HSE06 + spin-orbit coupling gives Hg0.4375Zn0.5625S0.4375Se0.5625/MgS on MgS(001) a conduction band offset of MgS with respect to Hg0.4375Zn0.5625S0.4375Se0.5625 of 1.598 eV, a valence band offset of Hg0.4375Zn0.5625S0.4375Se0.5625 with respect to MgS of 1.681 eV, a calculated band gap of Hg0.4375Zn0.5625S0.4375Se0.5625 of 1.259 eV and a calculated band gap of MgS of 4.539 eV.
r2SCAN with HSE06 band edges gives IrGa on β-Ga2O3(001) (remark: this method failed its lab check) a Schottky barrier to the conduction band of 1.43 eV and a Schottky barrier to the valence band of 2.76 eV.
r2SCAN+rVV10 predicts that the tetragonal Ba3TiS5(001)/orthorhombic Sr3Sn2O7(100) interface has a work of separation of 0.57 J m-2, a shortest film–substrate distance of 2.63 Å and an interface dipole barrier of 2.24 eV.
r2SCAN+rVV10 gives the orthorhombic LiB3O5(100)/bixbyite Gd2O3(110) interface a work of separation of 1.67 J m-2, a shortest film–substrate distance of 1.41 Å and an interface dipole barrier of 1.48 eV.
r2SCAN+rVV10 gives the cation-ordered rock-salt Li3NbO4(110)/orthorhombic LaInO3(001) interface a work of separation of 0.90 J m-2, a shortest film–substrate distance of 1.82 Å and an interface dipole barrier of 0.08 eV.
r2SCAN+rVV10 gives the tetragonal FeNi(100)/cubic Ir3Ge7(110) interface a work of separation of 3.14 J m-2, a shortest film–substrate distance of 2.47 Å and a junction contact potential of -0.82 eV.
r2SCAN+rVV10 with HSE06 band edges predicts that Au(111) on NaF(001) (rock salt structure) has a Schottky barrier to the conduction band of 5.02 eV.
r2SCAN+rVV10 predicts that the orthorhombic KO(010)/B1 MgO(100) interface has a work of separation of 0.38 J m-2, a shortest film–substrate distance of 2.30 Å and an interface dipole barrier of -1.53 eV.
r2SCAN meta-GGA gives a crystalline CdSc gate on a-HfO2 (remark: a learned potential made the glass; this method failed its lab check) an EWF of 3.446 eV.
HSE06 + spin-orbit coupling gives the junction between InAs and In0.3125Ga0.6875Sb, (001) orientation, at the in-plane lattice constant of AlSb a conduction band offset of In0.3125Ga0.6875Sb with respect to InAs of 0.753 eV, a valence band offset of InAs with respect to In0.3125Ga0.6875Sb of -0.605 eV, a calculated band gap of InAs of 0.175 eV and a calculated band gap of In0.3125Ga0.6875Sb of 0.323 eV.
r2SCAN+rVV10 with HSE06 band edges gives hexagonal YSi2(10-11) deposited on orthorhombic Si2N2O(110) (remark: this method failed a lab check: a barrier's change between two metals on one substrate) a Schottky barrier to the conduction band of 3.79 eV and a Schottky barrier to the valence band of 2.86 eV.
r2SCAN+rVV10 with HSE06 band edges gives Pm-3m SrTl(100) on P21/c As2Se3(010) (remark: this method failed a lab check: a barrier's change between two metals on one substrate) a Schottky barrier to the conduction band of 0.88 eV and a Schottky barrier to the valence band of 1.09 eV.
r2SCAN+rVV10 gives the monoclinic Te2O5(10-1)/trigonal BaMg2Bi2(0001) interface a work of separation of 3.47 J m-2, a shortest film–substrate distance of 1.97 Å and an interface dipole barrier of 2.45 eV.
r2SCAN+rVV10 predicts that the A15 W(100)/cubic LuS(100) interface has a work of separation of 2.46 J m-2, a shortest film–substrate distance of 2.60 Å and a junction contact potential of 2.68 eV.
HSE06 + spin-orbit coupling predicts that Si0.5Ge0.375Sn0.125/Si0.5Ge0.5 on Si0.5Ge0.5(001) has a conduction band offset of Si0.5Ge0.5 with respect to Si0.5Ge0.375Sn0.125 of 0.020 eV, a valence band offset of Si0.5Ge0.375Sn0.125 with respect to Si0.5Ge0.5 of 0.258 eV, a calculated band gap of Si0.5Ge0.375Sn0.125 of 0.690 eV and a calculated band gap of Si0.5Ge0.5 of 0.968 eV.
r2SCAN+rVV10 with HSE06 band edges predicts that ilmenite-type CaSnO3(0001) on thortveitite-type In2Si2O7(110) has a valence band offset of CaSnO3 with respect to In2Si2O7 of 0.54 eV and a conduction band offset of CaSnO3 with respect to In2Si2O7 of 0.57 eV.